First-principles data

We ran HISS on a Ni–S defect pair (Ni_i–S_Si) in Si (elemental silicon) (net magnetization 0 μB (q = 0), 1 μB (q = -1), metastable geometry for q = 0) (remark: it has rearranged away from the named sites; such barriers missed their lab check, and real ones can be far lower) and found that its classical capture barrier from the configuration-coordinate curves (electron capture at charge 0) is 0.33 eV, its Marcus capture barrier (electron capture at charge 0) is 0.31 eV and its Marcus capture barrier (hole capture at charge -1) is 1.09 eV.
We ran CCSD(T)//ωB97X-D3(BJ) on the gas-phase dissociation PhCHO → Ph + HCO (parent molecule: benzaldehyde) (remark: not checked against measurements) and found that its bond dissociation energy at 0 K is 4.22 eV.